compound, symmetry, case, functional, remark, result, measured
orthorhombic Ti₄Pt₂SiGe₃, "Amm2, #38", -, PET-MAD-S 1.6 (machine-learned potential), -, VRH shear modulus G 70.21 GPa; Hill Young's modulus EH 180.9 GPa; max. Γ phonon freq. (computed cell) 386.2 cm^-1; mixing enthalpy with respect to P4/mbm Ti₂PtSi₂ and P4/mbm Ti₂PtGe₂ 0.024 meV per atom; polycrystalline Poisson's ratio ν (Hill average) 0.288; longitudinal sound speed in the polycrystalline material 5.175 km s⁻¹, -
K2CdSnS4, C2, "I substituting for S (site 2 of 2), 25% I", HSE06 hybrid DFT, -, theoretical largest energy gap near the Fermi level 1.014 eV; theoretical energy gap between occupied and unoccupied states 0.574 eV; net spin magnetic moment per cell 1 μB; largest on-site spin moment 0.204 μB, undoped K2CdSnS4 (monoclinic): band gap 2.2 eV
monoclinic Sn₅Ge₅Si₂, "Cm, #8", "neutral Si vacancy (site 2 of 2), calculated in a cell of 36 atoms", r2SCAN meta-GGA, -, largest atomic shift in the host crystal 2.396 Å, -
tetragonal Zn₂OS, "I4̄2d, #122", "(110) face, 5.2 Å thick film", HSE06 hybrid DFT, -, theoretical bandgap 3.1 eV, ZnO0.5S0.5 (alloy): band gap 2.6 eV (film)
Pb₃S₂Br₂, -, "(001) surface slab, approximately 8 Å thick, indexed in the ordered unit cell, with Cl on the outermost Br sites", GGA-PBEsol, -, theoretical Eg (direct) 1.643 eV, -
orthorhombic MgZnS₂, "Pmc2₁, #26", "Cd dopant on a Zn site, 1/8 substitution", r2SCAN meta-GGA, -, unit cell dimension a 3.929 Å; cell length b 6.816 Å; unit-cell parameter c 6.395 Å; average of the 4 shortest interatomic distances from the doping site 2.530 Å; ΔV_atom/V_atom 1.609 %, -
Cd2Zn3S4Se, I-4m2, "(100) surface, 3.9 Å film", AM05, -, ionisation energy 5.7 eV, -
tetragonal YScAuAg, "P4mm, #99", "(110) face, 7.3 Å thick film", PET-OMAD-S (machine-learned potential), -, surface formation energy 1.0 J/m2, -
K2SiH6, P-3m1, -, PBEsol+D3(BJ), -, hole effective mass (harmonic mean over directions) 0.914 mₑ, -
monoclinic MgZn₃W₄O₁₆, "P2, #3", "neutral O vacancy (site 1 of 8), calculated in a cell of 24 atoms", DFT-LDA, "doubtful: the moment doesn't fit the electron count, so bands are partly filled on this k-mesh", net spin magnetic moment per cell 1.795 μB; largest on-site spin moment 1.021 μB, -
trigonal HfPd₃Al₂, "P3̄m1, #164", -, SevenNet-0 (machine-learned potential), -, E_f -0.9 eV/atom, -
monoclinic Au₃In₂Bi₂, "C2/m, #12", "(001) face, 17.2 Å thick film", r2SCAN meta-GGA, -, surface formation energy 0.2 J/m2, -
NiAu₅, -, "(100) surface slab, approximately 13 Å in thickness, {100}-oriented in the parent tetragonal frame, copper in place of the outermost gold", GGA-PBEsol, -, D(E) averaged from about 0.2 eV below to about 0.2 eV above EF 0.536 states/eV per atom, -
TiNiSi-type LaPdSn, -, "(001) face, 4.0 Å thick film", HSE06 hybrid DFT, doubtful: it includes the strain energy of another functional's geometry, surface formation energy 1.1 J/m2, -
triclinic KHSe₃, "P1̄, #2", "(100) face, 6.3 Å thick film", HISS, -, theoretical Eg (direct) 2.449 eV, -
D019 WIr₃, -, -, HSE06 hybrid DFT, -, D(E) averaged from about 0.4 eV below to about 0.4 eV above EF 0.431 states/eV per atom, -